Calculated properties

TiCuAu2 [Pmmm] by DFT (r2SCAN) -> abs(m_spin) on Ti (SOC) 0.73 μB